Computed values

r²SCAN predicts that CaPtCd2 (Pnma) has an ε′(633 nm) of -7.9 and an ε″(633 nm) of 13.

r²SCAN predicts that VAl (Cmmm) has an ε′(633 nm) of 7.3 and an ε″(633 nm) of 25.

r²SCAN predicts that YSc$_{2}$Ag$_{6}$ (C2/m) has an ε′(633 nm) of -0.78 and an ε″(633 nm) of 16.

r²SCAN+rVV10 gives HfTe (P4/nmm) an ε′(633 nm) of 12 and an ε″(633 nm) of 12.

r²SCAN gives Ru$_{2}$GaSn (P4/mmm) an ε′(633 nm) of 9.2 and an ε″(633 nm) of 13.

r²SCAN predicts that SrAu5Al (I-4m2) has an ε′(633 nm) of -7.6 and an ε″(633 nm) of 20.

r²SCAN gives Sr$_{2}$Pt$_{4}$Zn$_{3}$Si (P$\bar{4}$m2) an ε′(633 nm) of -7.5 and an ε″(633 nm) of 16.

r²SCAN gives BiPt$_{2}$O$_{6}$ (P$\bar{3}$1m) an ε′(633 nm) of 6.6 and an ε″(633 nm) of 0.85.

r²SCAN gives Mg3Ag12In (P4/mmm) an ε′(633 nm) of -15 and an ε″(633 nm) of 3.0.

r²SCAN gives ThCu$_{2}$Sn$_{2}$ (P4/nmm) an ε′(633 nm) of 0.90 and an ε″(633 nm) of 24.

r²SCAN+rVV10 predicts that Ba$_{2}$PtGaN (P2$_{1}$/m) has an ε′(633 nm) of 10 and an ε″(633 nm) of 5.0.

r²SCAN predicts that Ta4C2PS (P-6m2) has an ε′(633 nm) of -6.8 and an ε″(633 nm) of 15.

r²SCAN gives La$_{3}$NiPt$_{2}$Zn$_{3}$ (P$\bar{6}$2m) an ε′(633 nm) of -5.1 and an ε″(633 nm) of 14.

r²SCAN predicts that Ti$_{5}$Co (Cmcm) has an ε′(633 nm) of -1.7 and an ε″(633 nm) of 25.

r²SCAN+rVV10 predicts that Ba2AuGaN (P21/m) has an ε′(633 nm) of 3.0 and an ε″(633 nm) of 5.4.

r²SCAN predicts that Sr$_{5}$Cu$_{2}$Zn$_{5}$ (C2/m) has an ε′(633 nm) of -10 and an ε″(633 nm) of 8.2.

r²SCAN predicts that Ba$_{2}$CaRuO$_{6}$ (Fm$\bar{3}$m) has an ε′(633 nm) of 7.9 and an ε″(633 nm) of 3.9.

r²SCAN predicts that HfZrB$_{4}$ (Pmmm) has an ε′(633 nm) of 3.1 and an ε″(633 nm) of 22.

r²SCAN predicts that Li$_{2}$IrSi$_{3}$ (P6$_{3}$/mmc) has an ε′(633 nm) of 16 and an ε″(633 nm) of 11.

r²SCAN gives Ba3Zn4Ga4 (Immm) an ε′(633 nm) of -2.6 and an ε″(633 nm) of 12.

r²SCAN gives LaRhZn (Pnma) an ε′(633 nm) of 3.4 and an ε″(633 nm) of 22.

r²SCAN predicts that La$_{4}$IrSn$_{3}$ (Pmm2) has an ε′(633 nm) of 4.0 and an ε″(633 nm) of 16.

r²SCAN+rVV10 gives SrZr2Se4 (Cmcm) an ε′(633 nm) of 7.1 and an ε″(633 nm) of 6.5.

r²SCAN gives Y$_{8}$P$_{3}$Se$_{4}$S (R$\bar{3}$m) an ε′(633 nm) of -0.76 and an ε″(633 nm) of 2.5.